Calculated properties

binary-encounter-Bethe (BEB) theory on G0W0 levels//ωB97X-D3(BJ) run on gaseous Y(iPr-fmd)2, name: bis(N,N'-diisopropylformamidinato)yttrium (remark: not checked against measurements) finished: Maxwellian-averaged ionization rate coefficient at an electron temperature of 2 eV = 6.7e-15 m³/s, Maxwellian-averaged ionization rate coefficient at an electron temperature of 3 eV = 2.5e-14 m³/s, Maxwellian-averaged ionization rate coefficient at an electron temperature of 5 eV = 1e-13 m³/s, Maxwellian-averaged ionization rate coefficient at an electron temperature of 10 eV = 4.3e-13 m³/s
HISS run on As vacancy near the HfO2/Ga-terminated GaAs(001) interface, d = 7.6 Å from interface 1 on the GaAs side, upper GaAs (001) face with cation termination contacting HfO2, 4×Ga coordination (remark: one site in one model; shallow levels aren't counted; the defect moves or rebonds away from this site) finished: charge state with minimum formation energy at the GaAs VBM = 3 e, stable charge state at the CBM of GaAs = -3 e
ωB97M-V/SMD//B3LYP-D4 with no outer waters run on [Ca(C6H6O7)(H2O)5] species in an aqueous medium, dodecahedral, singlet, ligand bound by 1 alcohol OH and 2 carboxyl O, protonated at carboxyl O and coordinated alcohol O; ligand, in any protonation state: citrate finished: IAO net charge q(Ca) = 1.75 e, net IAO charge of the citrate ligand = -1.85 e, average IAO charge per water ligand = 0.02 e, q_IAO(most positive H) = 0.426 e
r2SCAN meta-GGA run on cubic zinc sulphide, Zr substitutional on Zn (remark: the spin is unsure) finished: unpaired electron count at charge +2 = 0.0, unpaired electron count at charge +1 = 1, unpaired electron count at charge 0 = 2, on-site magnetic moment of Zr in the +1 charge state, integrated over the PAW sphere = 0.64 Bohr magnetons, on-site magnetic moment of Zr in the 0 charge state, integrated over the PAW sphere = 1.14 Bohr magnetons